Simulation summary

pristine iridium (111) substrate, surface Ir atom (bonded to 9 Ir, and to Br of the adsorbate; level with the adsorbate-free surface's top heavy atom; one of 3 alike) beside adsorbed atomic Br, coverage 0.98 × 10¹⁴ cm⁻² / r²SCAN ΔSCF on r²SCAN+rVV10 geometries / Ir 4f7/2 binding energy (referenced to the Fermi level, calibrated to one measured line): 60.45 eV / Ir 4f7/2 relative binding energy (substrate line set to zero): -0.36 eV / initial-state contribution to the Ir 4f7/2 core-level shift relative to the substrate peak: -0.44 eV / final-state contribution to the Ir 4f7/2 core-level shift relative to the substrate peak: 0.08 eV